compound & space group & case & theory & remark & result \\
\hline
CdSiN2 & R3m & neutral Cd vacancy, 28-atom cell, from the pure elements & MACE-MPA-0 (machine-learned potential) & - & ΔEf 1.22 eV \\
hexagonal MoWSe4 & P-6m2 & neutral Mo on the W site, +0.75% biaxial (0001) strain, 24-atom supercell, elemental reference states & r2SCAN+rVV10 & doubtful: it includes the strain energy of another functional's geometry & ΔEf -0.46 eV \\
rhombohedral GaAlV2O6 & R3 & - & vdW-DF2 & - & net magnetization 0.40 Bohr magnetons per atom \\
CuI & P4/nmm & sheet, 3 layers & PBE+D3(BJ) & - & cleavage energy Ecl 0.37 J/m2 \\
tetragonal SrBaSb6 & P4/mmm & - & PBE & - & computed band gap 0.00 eV \\
tetragonal LaTeF & P4/nmm & - & SevenNet-0+D3(BJ) (machine-learned potential) & - & formation enthalpy -2.78 eV per atom \\
trigonal InSc5N6 & P-3m1 & Zr substituting for Sc (site 3 of 3), substitution level 1/15 & PBEsol & - & cell length a 3.193 angstrom; lattice parameter c 15.56 angstrom; ⟨dNN⟩ (dopant site, 6-fold coordination) 2.235 angstrom; relative change in volume per atom 0.208 % \\
CdSe (cadmium(II) selenide) & - & slab cut parallel to the (110) plane, thickness ≈ 8 Å, S substituted for the outermost Se & PBE+SOC & - & ionization energy 5.03 eV \\